Calculated properties

Calculations on PdNiCo4Y6 [I4/mmm] (uniaxial [100] strain of -2.4%) with PBEsol+DMFT yield a computed band gap of 0.00 eV.
Calculations on Hf2Se3Te [P3m1] (-2.25% uniaxial strain along [1-100], other dimensions held) with r²SCAN yield a computed band gap of 0.00 eV.
Calculations on Sc3Se2SF3 [R32] with DSH+SOC yield a computed band gap of 2.16 eV.
Calculations on Nb3Hf2TiC3 [R3] (same cell size and shape as TiTa2Nb3C3) with LDA yield a computed band gap of 0.00 eV.
Calculations on Cd3TeS2 [C2] with PBEsol yield a computed band gap of 0.40 eV.
With HSE06, we obtain for Cd2Pb2S3Te [Pm] (uniaxial [010] strain of +1.5%) a computed band gap of 1.75 eV.
With DD-PBE0, we obtain for Rb2Cs2I3Br [Cm] a computed band gap of 6.19 eV.
With HSE06, we obtain for LuNaKCsF6 [I-4] a computed band gap of 8.58 eV.
With HSE06, we obtain for Y3ZnC [Pm-3m] a computed band gap of 0.00 eV.
With DD-r²SCANH, we obtain for hafnium zirconate [Pmn21] (uniaxial [100] strain of -1.5%) a computed band gap of 4.98 eV.
With r²SCAN0, we obtain for AlGa3In2NP5 [Cm] a computed band gap of 1.33 eV.
In the lab, CdSiP2 (I-42d) shows a band gap of 2.1 eV (chalcopyrite, 300 K). With GLLB-SC, we obtain for chalcopyrite cadmium silicon diphosphide a computed band gap of 2.36 eV.
Calculations on HgCd3S2Se2 [R3m] (+3% equibiaxial strain in (10-10)) with PBEsol (remark: doubtful: the gap is so narrow that the bands may be crossed or inverted) yield a computed band gap of 0.03 eV.
With WC, we obtain for TiIn2ZnO6 [R3] a computed band gap of 2.28 eV.
With HSE06, we obtain for Ti5Cd [P-6m2] (at 10 gigapascals) a computed band gap of 0.00 eV.
With HSE06, we obtain for AlSiCN [P3m1] (at 8 gigapascals) a computed band gap of 4.46 eV.
With PBEsol, we obtain for PdPtAuCu2 [Cm] (at 5 GPa) a computed band gap of 0.00 eV.
Calculations on Ga2AuPt3Mg4 [C2] (+2% equibiaxial strain in (001)) with HSE12s yield a computed band gap of 0.00 eV.
With LDA, we obtain for Ga2Se2Te [R3m] (same cell size and shape as Sb2Se2Te) a computed band gap of 0.00 eV.
With LDA, we obtain for In2PN [P-4m2] a computed band gap of 0.00 eV.
With HSE03, we obtain for GaCuMg4 [I422] (+3% equibiaxial strain in (100)) a computed band gap of 0.00 eV.
With HSE06, we obtain for Cs2Ga2Br5Cl [P1] a computed band gap of 4.23 eV.
With HSE06, we obtain for yttrium digermanate [P21/m] a computed band gap of 5.62 eV.
Calculations on Ni5Ta [Cmmm] (same cell size and shape as VNi5) with MGGAC yield a computed band gap of 0.00 eV.